First-principles data

Ga$_{4}$HfSb$_{4}$Ta$_{3}$ (No. 107)
functional: PET-MAD-S 1.6 (machine-learned potential)
C44: 84.95 GPa
ν$_{VRH}$: 0.206
v$_{L}$ (polycrystal): 4.451 km/s
transverse sound velocity v$_{t}$ of the polycrystalline aggregate: 2.707 km/s
Debye temperature from elastic wave velocities: 329.9 K